Simulation summary

Nb4IrPd3Si4 (space group Pm), neutral Si vacancy (site 4 of 4), 24-atom cell / HSE06 hybrid DFT / density of states within about 0.4 eV of the Fermi level 0.375 states/eV per atom
tetragonal AlPt3 (space group P4/mbm), substitutional Sc impurity at the Pt site (Sc(Pt)) (site 3 of 3), 1 in 24 / HSE06 hybrid DFT / density of states within about 0.4 eV of the Fermi level 0.340 states/eV per atom
Sn3Ta2Se10 (space group P-1), neutral Se-on-Sn antisite defect (Se(Sn)) (site 2 of 2), 30-atom cell / r2SCAN meta-GGA / density of states within about 0.4 eV of the Fermi level 0.227 states/eV per atom
AlCuPt2 (space group P4/mmm), substitutional Mn impurity at the Cu site (Mn(Cu)), 25% Mn / r2SCAN meta-GGA / density of states within about 0.4 eV of the Fermi level 0.229 states/eV per atom / spin polarisation near the Fermi level -19.67 % / net spin moment of the cell 4.285 μB / largest spin moment on one atom 4.003 μB
Sn4Co3Fe (space group Im-3m) / DFT (PBEsol) / density of states within about 0.4 eV of the Fermi level 0.611 states/eV per atom / spin polarisation near the Fermi level -19.48 % / largest spin moment on one atom 1.476 μB / magnetocrystalline anisotropy (positive for an easy axis) 0.000 meV/atom / magnetocrystalline anisotropy per volume (positive for an easy axis) 0.000 MJ/m³ / orbital moment of the most magnetic element 0.050 μB
Co3Ta2 (space group Fdd2) / mBEEF / density of states within about 0.4 eV of the Fermi level 0.823 states/eV per atom
GaRu4Ta2Zr (space group C2/m) / DFT (PBEsol) / density of states within about 0.4 eV of the Fermi level 0.585 states/eV per atom / energy of mixing from Zr3Ru4Ga and Ta3Ru4Ga in the R-3m structure -13.60 meV/atom
ZnGeH6 (space group R-3) / HSE12s / density of states within about 0.4 eV of the Fermi level 0.079 states/eV per atom
IrNb (space group P4/mmm), substitutional In impurity at the Nb site (In(Nb)), 1 in 16 / DFT (PBEsol) / density of states within about 0.4 eV of the Fermi level 0.782 states/eV per atom
Ag3Au2Mg4 (space group P-3m1), substitutional Pd impurity at the Ag site (Pd(Ag)) (14-fold site), 1 in 12 / DFT (PBEsol) / density of states within about 0.4 eV of the Fermi level 0.281 states/eV per atom
MoTiC (space group R3m), neutral C vacancy (V(C)) (site 2 of 2), 24-atom cell / TM / density of states within about 0.4 eV of the Fermi level 0.739 states/eV per atom
fcc rhodium, substitutional Al dopant (Al(Rh)), 1 in 27 / r2SCAN meta-GGA / density of states within about 0.4 eV of the Fermi level 1.291 states/eV per atom
VNbTa3 (space group C2/m), substitutional W impurity at the Ta site (W(Ta)) (next to 2 Nb, 8 Ta and 4 V), 16.7% W / AM05 / density of states within about 0.4 eV of the Fermi level 1.309 states/eV per atom
AuFe4Ti (space group F-43m) / TASK (remark: doubtful) / density of states within about 0.4 eV of the Fermi level 0.614 states/eV per atom / spin polarisation near the Fermi level -59.50 % / largest spin moment on one atom 2.612 μB
B2 CoFe (space group Pm-3m), As substituting for Co, 1 in 16 / r2SCAN meta-GGA / density of states within about 0.4 eV of the Fermi level 0.523 states/eV per atom / spin polarisation near the Fermi level -50.03 % / net spin moment of the cell 75.23 μB / largest spin moment on one atom 3.082 μB
hafnium nitride (space group P6_3/mmc), neutral C interstitial (C(i)), 36-atom cell / SCAN+rVV10 / density of states within about 0.4 eV of the Fermi level 0.233 states/eV per atom
δ-WN (space group P-6m2) / DFT (PBEsol) / density of states within about 0.4 eV of the Fermi level 0.509 states/eV per atom
ZrFe12 (space group Immm), neutral Fe vacancy (site 3 of 3), 26-atom cell / r2SCAN meta-GGA / density of states within about 0.4 eV of the Fermi level 0.648 states/eV per atom / spin polarisation near the Fermi level -47.81 % / net spin moment of the cell 57.74 μB / largest spin moment on one atom 2.898 μB
Al4CuIr3La2 (space group C222), substitutional Ga impurity at the Al site (Ga(Al)) (site 2 of 3), 1 in 12 / DFT (PBEsol) / density of states within about 0.4 eV of the Fermi level 0.635 states/eV per atom
BiCuPd14 (space group Amm2), neutral Pd vacancy (V(Pd)) (site 3 of 7), 32-atom cell / MS-PBEl / density of states within about 0.4 eV of the Fermi level 1.269 states/eV per atom
Ir4FeY2P3 (space group C222) / r2SCAN meta-GGA / density of states within about 0.4 eV of the Fermi level 0.281 states/eV per atom / spin polarisation near the Fermi level -0.12 % / largest spin moment on one atom 2.776 μB
Pd3Ca2Si (space group R-3m), neutral Ca vacancy (V(Ca)), 24-atom cell / DFT (PBEsol) / density of states within about 0.4 eV of the Fermi level 0.334 states/eV per atom
GaZn2Ru4Ge (space group P4/mmm) / optB88-vdW / density of states within about 0.4 eV of the Fermi level 0.999 states/eV per atom
AlPd (space group P2_13), substitutional Hf impurity at the Pd site (Hf(Pd)), 1 in 16 / DFT (PBEsol) / density of states within about 0.4 eV of the Fermi level 0.261 states/eV per atom
GaIr2Sr2Si (space group P4mm), substitutional Al impurity at the Si site (Al(Si)), 1 in 4 / vdW-DF2 / density of states within about 0.4 eV of the Fermi level 0.447 states/eV per atom
V2TaTiGe2 (space group P4mm), substitutional Pb impurity at the Ta site (Pb(Ta)), 1 in 4 / HISS / density of states within about 0.4 eV of the Fermi level 0.339 states/eV per atom
Ti2Ni (space group Fd-3m), Ge substituting for Ni, 1 in 8 / r2SCAN meta-GGA / density of states within about 0.4 eV of the Fermi level 1.159 states/eV per atom
NbCo4Ni (space group F-43m), neutral Ni-on-Co antisite, 24-atom cell / r2SCAN-L / density of states within about 0.4 eV of the Fermi level 1.270 states/eV per atom / spin polarisation near the Fermi level -59.25 % / net spin moment of the cell 19.57 μB / largest spin moment on one atom 1.452 μB
SnZr2 (space group P4/nmm), substitutional Sb impurity at the Sn site (Sb(Sn)), 1 in 8 / HSE06 hybrid DFT / density of states within about 0.4 eV of the Fermi level 0.621 states/eV per atom
Al2Mo3NbC2 (space group P3m1), neutral C vacancy (V(C)) (next to 6 Mo), 32-atom cell / WC / density of states within about 0.4 eV of the Fermi level 0.472 states/eV per atom
Sn2Ir (space group Fm-3m), substitutional W impurity at the Sn site (W(Sn)), 1 in 16 / GAM / density of states within about 0.4 eV of the Fermi level 0.388 states/eV per atom
ordered VSe0.5S0.5 (space group Pmc2_1) / vdW-DF-C09 / density of states within about 0.4 eV of the Fermi level 0.837 states/eV per atom